Simulation summary

The (100) surface of SrPdSb (I41md) (4.5 Å film) was studied in r2SCAN, where its surface energy γ equals 0.84 J/m².
The (110) surface of CaNiGa2 (Cmcm) (7.4 Å film) was studied in vdW-DF (remark: doubtful: it includes the strain energy of another functional's geometry), where its surface energy γ equals 1.10 J/m².
The (100) face of La-Sc-Pt-Zn compound LaScPt2Zn (I-4m2) (8.1 Å film) was studied in rev-vdW-DF2 (remark: doubtful: it includes the strain energy of another functional's geometry), where its surface energy γ equals 1.37 J/m².
The (100) face of Pd-Au-In compound Pd2Au3In8 (Cmmm) (9.2 Å film) was studied in HSE06 (remark: doubtful: it includes the strain energy of another functional's geometry), where its surface energy γ equals 0.58 J/m².